{"compound": "Au1 Cu1 Ga4", "space_group": "P4/mmm, tetragonal", "method": "PET-OMat-S (machine-learned potential)", "atomic volume [Å³/atom]": 18.1}
{"compound": "YBiO4", "space_group": "I41/amd", "method": "r2SCAN+D3(BJ)-ATM", "conduction-band effective mass [mₑ]": 0.30}
{"compound": "Br6 Cs1 La1 Na2", "space_group": "R3, rhombohedral", "method": "GGA-PBEsol", "calculated energy gap [eV]": 3.87}
{"compound": "Cu1 Sc1 Se2", "space_group": "P-42_1m, tetragonal", "method": "r2SCAN+D3(BJ)", "hole effective mass (harmonic mean over directions) [mₑ]": 0.671}
{"compound": "baddeleyite-type TaNO", "system": "(001) biaxial strain, ε∥ = +2%, ε⊥ = 0", "method": "HSE06", "calculated energy gap [eV]": 3.08, "experiment": "unstrained TaNO (P21/c): band gap = 2.4 eV (powder, metal-loaded photocatalyst)"}
{"compound": "Cd1 Se1 Te3 Zn3", "space_group": "R3m, rhombohedral", "system": "under 2 GPa", "method": "GGA-PBEsol", "atomic volume [Å³/atom]": 27.0}
{"compound": "HfTi2SiO8", "space_group": "Cmm2", "system": "at 4.5 GPa", "method": "PBEsol0", "calculated energy gap [eV]": 4.13}
{"compound": "C1 I1 N1", "space_group": "R3m, rhombohedral", "system": "under 2 GPa", "method": "HSE06+BSE", "exciton binding energy (lowest direct state) [eV]": 1.326, "excitation energy of the lowest-lying bright excitonic state [eV]": 4.253, "n at 589 nm including e–h interaction": 2.135}
{"compound": "CsClF", "space_group": "I4/mmm", "method": "HSE06", "calculated lowest direct band-gap energy E_dir [eV]": 5.109}
{"compound": "Ba4 Bi1 O1 P1", "space_group": "I4mm, tetragonal", "system": "under +1.5% shear between [100] and [001]", "method": "SevenNet-l3i5+D3(BJ) (machine-learned potential)", "remark": "without LO-TO splitting", "highest-frequency Γ mode without LO–TO splitting [cm^-1]": 259}
{"compound": "CoP2O6", "space_group": "P-31m", "method": "r2SCAN+rVV10", "remark": "not the ground state", "net magnetization [μB/atom]": 0.33}
{"compound": "As7 Ge4 N1", "space_group": "R3, rhombohedral", "method": "GGA-PBEsol", "density of states within about 0.4 eV of the Fermi energy [states/eV per atom]": 0.378}